Calculated properties

At the DFT-HSE06 level, rhombohedral ordered MgSe0.5S0.5 [R-3m, no. 166] shows a net moment of 0.00 μB per atom.

According to r2SCAN+rVV10, the monoclinic Hg-In-Bi compound Hg2InBi5 (31-2) surface [Cm, no. 8] (remark: perhaps lowered by a distortion) has a surface energy of 0.40 J/m².

According to DFT-r2SCAN, the tetragonal Ho-Rh-Sn compound HoRh2Sn (213) surface [I4/mmm, no. 139] has a surface energy of 1.38 J/m².

According to the study of adsorption in HSE06+D4 (starting from r2SCAN's structures), a (100)-oriented surface of tetragonal lithium copper aluminum telluride (LiCuAl2Te4) [I-4, no. 82] has an adsorption energy of H by HSE06+D4 of 0.30 eV.

At the DFT-HSE06 level, Ba3CeCr2O9 [P-3m1] shows a calculated band gap of 2.30 eV.

At the DFT-r2SCAN level, rhombohedral Li-Ni-Ga compound Li3NiGa [R3m, no. 160] shows a net moment of 0.00 μB per atom.

According to r2SCAN with spin-orbit coupling, triclinic Ag16BiAl15Te8Se24 [P1, no. 1] has a spin splitting at the valence edge in r2SCAN of 24 meV, a spin splitting at the conduction edge in r2SCAN of 42 meV, a linear coefficient of the conduction edge's spin splitting in r2SCAN of 0.33 eV Å, a share of Rashba's pattern in the conduction edge's spins in r2SCAN of 55 % and a share of the conduction edge's spins on one axis in r2SCAN of 97 %.

According to DFT-r2SCAN, orthorhombic LiGe2N3 [Cmc2_1, no. 36] has a binding energy of a hydrogen-like donor of 58.1 meV, an orbital radius of a hydrogen-like donor of 13.6 Å and a static permittivity that screens a point charge of 9.1.